Calculated properties

a-InGaZnO4 (low density, 4.75 g/cc), O atom (bonded to 2 In and 2 Zn at 1.91 to 2.18 Å), quenched structure 7, no defects / r2SCAN meta-GGA (remark: such values missed their lab check; a learned potential made the glass) / quadrupole coupling C_Q of ¹⁷O -3.58 MHz / field-gradient asymmetry η 0.54